Within PBEsol, ordered Mg0.5Cd0.25Hg0.25Te (I-4, tetragonal) is found to have an E_form of -0.5 eV/atom. Within PBEsol, a (010)-oriented film of Ti4Fe2As3 (titanium iron arsenide) (approximately 11 Å in thickness, {10-10}-oriented in the parent hexagonal frame, zirconium in place of the outermost titanium) is found to have a total magnetic moment per atom of 0.4 μ_B/atom. A neutral vacant arsenic site (VAs) (next to 4 B) in AlAs5B2Ga2 (R3m, rhombohedral) (30-atom cell, chemical potentials of the pure elements) was studied in LDA (remark: doubtful: it includes the strain energy of another functional's geometry), where its defect formation energy equals 4.1 eV. Within r²SCAN, Ti2CoCu (Fm-3m) is found to have an atomic volume of 14 Å³ per atom.